{"formula": "Ge3Si", "sg": "P3m1", "case": "Mn substituting for Si (site 2 of 2), 1 in 8", "xc": "PBEsol", "remark": "doubtful: the moment doesn't fit the electron count, so bands are partly filled on this k-mesh", "total spin magnetic moment of the cell [Bohr magnetons]": 3.42, "maximum atom-resolved spin moment [Bohr magnetons]": 3.198}
{"formula": "ordered InP0.5Sb0.5(11-20)", "sg": "P3m1", "case": "8.9 Å slab", "xc": "WC", "remark": "doubtful: it includes the strain energy of another functional's geometry", "E_surf [J m⁻²]": 0.40}
{"formula": "GaAlPSb", "case": "thin film exposing the (11-20) face, approximately 8 Å thick, indexed in the unit cell of the ordered structure", "xc": "HSE06@PBE", "VBM depth below vacuum [eV]": 5.37}
{"formula": "Ta3VO10", "sg": "Pm", "case": "nitrogen on the oxygen site (site 6 of 10), N doping level: 5%", "xc": "r²SCAN", "unit-cell parameter a [Å]": 3.928, "unit cell dimension b [Å]": 3.788, "c-axis length [Å]": 12.73, "avg. dopant–NN distance (2 neighbors) [Å]": 2.009, "ΔV/V (per-atom volumes) [%]": 0.868}
{"formula": "ordered Hf0.5Ti0.5O2(001)", "sg": "P-421m", "case": "12.3 Å slab", "xc": "PBEsol", "computed band gap [eV]": 2.66, "observed": "Hf0.5Ti0.5O2 (orthorhombic, Pbcn): optical gap 3.42 eV (film, annealed, indirect allowed transition, XPS Hf:Ti 0.38:0.62, optical absorption)"}
{"formula": "Sc2In2AlN5(010)", "sg": "Imm2", "case": "4.5 Å slab", "xc": "PBEsol", "computed band gap [eV]": 0.99}
{"formula": "Mo2Fe", "case": "thin film exposing the (001) face, slab thickness ca. 13 Å, Miller indices {110} in the underlying cubic lattice, W substitution at the outermost Mo positions", "xc": "PBE", "density of states within about 0.2 eV of the Fermi energy [states/eV per atom]": 0.863, "DOS spin polarization near EF [%]": 8.10, "maximum atom-resolved spin moment [Bohr magnetons]": 2.205}
{"formula": "BiSbTe3", "sg": "R3m", "xc": "PBE+D3(BJ)", "computed occupied-unoccupied gap [eV]": 0.085}
{"formula": "ordered Cs0.5Li1.5S", "sg": "P-3m1", "case": "phosphorus on the sulfur site, substitution level 1/12", "xc": "r²SCAN", "computed largest energy gap near the Fermi level [eV]": 2.009, "computed occupied-unoccupied gap [eV]": 0.000}
{"formula": "SrHg", "sg": "Pm-3m", "xc": "WC", "computed band gap [eV]": 0.00}
{"formula": "Ga3Al2InN3P3", "sg": "P31m", "case": "neutral nitrogen monovacancy, 36-atom supercell, referenced to the pure elements", "xc": "LDA", "remark": "doubtful: it includes the strain energy of another functional's geometry", "energy of formation [eV]": 3.04}
{"formula": "Ca2VTaO6", "sg": "P4/mmm", "xc": "r²SCAN", "net magnetic moment μ [μB per atom]": 0.20}
{"formula": "InGaAl2N4", "sg": "I-4", "case": "(100) surface, 9.1 Å film", "xc": "r2SCAN+D3(BJ)-ATM", "VBM depth below vacuum [eV]": 5.05}
{"formula": "K5Sr2Bi3", "sg": "I4/mmm", "xc": "PET-OMat-S (machine-learned potential)", "G_Hill [GPa]": 8.38, "Hill Young's modulus EH [GPa]": 20.95, "elastic tensor component C11 [GPa]": 25.53, "elastic tensor component C12 [GPa]": 9.90, "elastic tensor component C13 [GPa]": 8.51, "elastic tensor component C33 [GPa]": 21.67}
{"formula": "ScAl3O6", "sg": "R3", "case": "neutral aluminum monovacancy (site 3 of 3), 40-atom simulation cell", "xc": "PBEsol", "total spin magnetic moment of the cell [Bohr magnetons]": 3, "maximum atom-resolved spin moment [Bohr magnetons]": 0.361}
{"formula": "In2MoO6(001)", "sg": "P42/mnm", "case": "9.6 Å slab", "xc": "PBE", "E_surf [J m⁻²]": 1.03}
{"formula": "Tl2FeGeTe4", "sg": "I-42m", "xc": "SevenNet-l3i5 (machine-learned potential)", "remark": "without LO-TO splitting", "top zone-centre optical mode [cm⁻¹]": 198}
{"formula": "SnBiSbTe4", "sg": "R3m", "case": "sheet, 1 layer", "xc": "LDA", "electron affinity χ [eV]": 4.47}
{"formula": "Sb4S3SeTe2", "case": "isolated sheet", "xc": "PBE", "remark": "doubtful", "VBM depth below vacuum [eV]": 5.13}
{"formula": "CaGa2C2", "sg": "P2/m", "xc": "PBEsol", "remark": "doubtful: it includes the strain energy of another functional's geometry", "E_f [eV atom⁻¹]": 0.50}
{"formula": "SbN", "case": "sheet", "xc": "SCAN", "electron affinity χ [eV]": 3.04}
{"formula": "Ni4GeSi", "sg": "Pmn21", "case": "Bi substituting for Si, 1 in 4", "xc": "PBEsol", "density of states within about 0.4 eV of the Fermi energy [states/eV per atom]": 0.500}
{"formula": "Mo5B2Si", "sg": "Fmmm", "case": "C substituting for B, 1 in 8", "xc": "PET-MAD-S 1.6 (machine-learned potential)", "energy of substitution [eV]": 1.74}
{"formula": "W2SSeTe2", "sg": "P3m1", "case": "chlorine on the tellurium site (site 1 of 2), substitution level 1/8", "xc": "r2SCAN+rVV10", "unit-cell parameter a [Å]": 3.355, "c-axis length [Å]": 13.48, "avg. dopant–NN distance (3 neighbors) [Å]": 2.490, "ΔV/V (per-atom volumes) [%]": -1.679}
{"formula": "Na2LiGaAs2", "sg": "Cmce", "case": "(110) surface, 9.2 Å film", "xc": "LDA", "VBM depth below vacuum [eV]": 4.12}
{"formula": "CuPt-ordered In0.5Al0.5P(11-20)", "case": "8.0 Å slab", "xc": "PBE", "remark": "doubtful: it includes the strain energy of another functional's geometry", "E_surf [J m⁻²]": 0.66}
{"formula": "TiSiN2O(010)", "sg": "Cc", "case": "5.8 Å slab", "xc": "PBEsol", "average nearest-neighbor distance [Å]": 1.695, "geometric slab thickness excluding atomic radii [Å]": 5.494, "shortest interatomic distance d_min [Å]": 1.622}
{"formula": "RuPdSi4", "sg": "R-3m", "case": "(11-20) surface, 8.1 Å film", "xc": "PBE", "E_surf [J m⁻²]": 1.14}
{"formula": "Na2MgSn", "sg": "P63/mmc", "case": "neutral magnesium monovacancy, (0001)-oriented, in-plane biaxial strain of +1.5%, supercell size 32 atoms", "xc": "PBEsol", "maximum atom-resolved spin moment [Bohr magnetons]": 0.010}
{"formula": "α-cristobalite SiO2", "sg": "P41212", "case": "neutral silicon monovacancy, 24-atom simulation cell", "xc": "PBE0@PBE", "computed largest energy gap near the Fermi level [eV]": 3.788, "computed occupied-unoccupied gap [eV]": 2.516, "total spin magnetic moment of the cell [Bohr magnetons]": 4, "maximum atom-resolved spin moment [Bohr magnetons]": 0.561, "observed": "undoped SiO2 (quartz, P3121): band gap 9.0 eV (approximate)"}
{"formula": "α-Si3N4", "sg": "P31c", "case": "B substituting for Si (site 2 of 2), 1 in 12", "xc": "PBEsol", "remark": "doubtful", "total spin magnetic moment of the cell [Bohr magnetons]": 0.457, "maximum atom-resolved spin moment [Bohr magnetons]": 0.100}
{"formula": "Ga4Te3Se", "sg": "P-3m1", "case": "Bi substituting for Te (site 3 of 3), 1 in 18", "xc": "MACE-MPA-0+D3(BJ) (machine-learned potential)", "energy of substitution [eV]": 1.05}